First-principles data

compound & symmetry & case & theory & remark & result \\
\hline
NbAuAl & P-6m2 & Zn substituting for Al, 1 in 12 & PBEsol & - & mean density of states in a window of roughly ±0.4 eV centred on E$_{F}$ 0.627 states/eV per atom \\
HgSb$_{2}$Se$_{2}$Cl$_{2}$ & C2/m, #12 & - & r2SCAN & doubtful & orientationally averaged effective hole mass (harmonic average) 2.346 m_e \\
Ti$_{2}$V$_{2}$Ir & I4/mmm, #139 & (110) slab, 6.4 Å film & r2SCAN & - & avg. NN distance r$_{NN}$ 2.545 Å; z$_{max}$ − z$_{min}$ of the slab's atomic positions 4.398 Å; minimum interatomic distance 2.444 Å \\
SbAsP$_{6}$ & Pm, #6 & - & LDA & doubtful: it includes the strain energy of another functional's geometry & energy of mixing ΔE$_{mix}$ (reference states: AsP$_{3}$ and SbP$_{3}$, both in space group R3m) 7.711 meV per atom \\